Calculated properties

Cl4 I2 Li3 Na3 (space group P2/m, monoclinic); GGA-PBEsol; lowest ω_opt(Γ) (< 0 if imaginary): 44.05 cm^-1